First-principles data

Calculations on RuO4 adsorbed on a full inhibitor layer of butyltrihydroxysilane (bound by Si(nBu)(OH)3 + H* → SiC4H11O2* + H2O; 2.8 per nm²) on a-SiO2 with a surface OH coverage of 4.1 per nm² (in-plane cell area 1.45 nm²) with r2SCAN+rVV10 (remark: not checked against measurements; one patch of a glass that a learned potential made; the slab has a lower form) yield a molecular adsorption energy (negative if bound) of -0.47 eV.
Calculations on the reaction H* + H* → H2(g) (recombinative desorption) at neighbouring atoms of two dimers in one row (Si-H and Si-H) on otherwise clean Si(001)-(2×1) with one subsurface P atom directly below the reaction site (in-plane supercell area 2.36 nm²) with r2SCAN+rVV10 (remark: not checked against measurements; a bare dimer is flat rather than buckled in some state; includes a rearrangement after desorption) yield an energy of desorption of the gaseous product of -0.17 eV.
With ωB97M-V//PBE0-D3(BJ), we obtain for the gas-phase reaction Te(OH)2 → Te(OH) + OH (remark: not checked against measurements) a bond dissociation enthalpy at 298 K of 281.6 kJ mol⁻¹, a Gibbs free energy of reaction at 298 K and 1 bar of 237 kJ mol⁻¹, a Gibbs free energy of reaction at 500 K and 1 bar of 207 kJ mol⁻¹ and a Gibbs free energy of reaction at 700 K and 1 bar of 177 kJ mol⁻¹.
Calculations on the gas-phase dissociation GaF3(py)⁺ (in loosely held pieces) → GaF2(py)⁺ + F (py: pyridine) with ωB97M-V//ωB97X-D3(BJ) (remark: not checked against measurements) yield a dissociation energy D_0 of 1.46 eV.